First-principles data

tetragonal FeGaN2 (P-4m2) was studied in RPA@r²SCAN (remark: doubtful: the cell and its end members may not have kept one structure), where its energy of mixing ΔE_mix (reference states: GaN and FeN, both in space group F-43m) equals 322.4 meV/atom.